First-principles data

[r²SCAN] Co3Al3Si4 (cobalt aluminum silicide) (space group Im-3m): magnetization M = 0.00 Bohr magnetons per atom
[r²SCAN] Mg3 N1 P1 (space group R-3c): magnetization M = 0.00 Bohr magnetons per atom
[r²SCAN] B2 Ir1 O6 Sc1 (space group R-3): magnetization M = 0.00 Bohr magnetons per atom
[r2SCAN+rVV10] In3Se4 (space group P1): magnetization M = 0.00 Bohr magnetons per atom
[r²SCAN] ordered Ge0.75Si0.25O2 (space group Cmmm): magnetization M = 0.00 Bohr magnetons per atom
[HSE06] BaTaNbSe4 (space group Pbcm): magnetization M = 0.00 Bohr magnetons per atom
[r2SCAN+rVV10] As2 Be5 Se3 Zn1 (space group I-4m2): magnetization M = 0.00 Bohr magnetons per atom
[r²SCAN] LiHg2 intermetallic (space group P6_222): magnetization M = 0.00 Bohr magnetons per atom
[HSE06] SrGeN2 (space group P21/c): magnetization M = 0.00 Bohr magnetons per atom
[HSE06] Ba2GaTaO6 (barium gallium tantalum oxide) (space group Fm-3m): magnetization M = 0.00 Bohr magnetons per atom
[r2SCANh] silicon dicarbide (space group P4_32_12): magnetization M = 0.00 Bohr magnetons per atom
[r2SCAN+rVV10] ordered Ge0.75Si0.25S2 (space group C2): magnetization M = 0.00 Bohr magnetons per atom
[HSE06] Ca2 Ga1 In2 O8 Sc1 (space group C2/m): magnetization M = 0.00 Bohr magnetons per atom
[r2SCANh] PbVO3 (lead vanadium oxide) (space group P4mm): magnetization M = 0.00 Bohr magnetons per atom
[PBEsol] BaAl2Ge2 (space group I4/mmm): magnetization M = 0.00 Bohr magnetons per atom
[r²SCAN] K2 Si1 Te4 Zn1 (space group I-42m): magnetization M = 0.00 Bohr magnetons per atom
[r²SCAN] Nb6AlAs (space group Pm-3) (remark: the magnetic order is undecided): magnetization M = 0.07 Bohr magnetons per atom
[r2SCAN+D3] RhBi2 intermetallic (space group Fm-3m): magnetization M = 0.00 Bohr magnetons per atom
[r²SCAN] In1 La3 Po6 (space group Cmc2_1): magnetization M = 0.00 Bohr magnetons per atom
[r²SCAN] tungsten silicide (space group C222): magnetization M = 0.00 Bohr magnetons per atom
[r2SCAN+D4] Pt2ThS4 (platinum thorium sulfide) (space group I4_1/a): magnetization M = 0.00 Bohr magnetons per atom
[r2SCAN+rVV10] F6 N1 Nb1 O1 (space group P4_2cm): magnetization M = 0.00 Bohr magnetons per atom
[r2SCAN+U] LuMgFeO4 (lutetium magnesium iron oxide) (space group R3m): magnetization M = 0.00 Bohr magnetons per atom
[r2SCAN+rVV10] Ca3SnTe4 (space group R-3m): magnetization M = 0.00 Bohr magnetons per atom